Computed values

formula	symmetry	case	functional	computed least direct gap by G0W0, before the exciton [eV]
K2P2TeO8	P4bm	gap: G0W0	G0W0@r2SCAN	7.29
ZnTc2O8	P-3	-	derived from G0W0@r2SCAN	5.51
YCl3	R-3c	gap: G0W0	G0W0@r2SCAN	7.82
TeSe2O6	Pa-3	gap: G0W0	G0W0@r2SCAN	3.86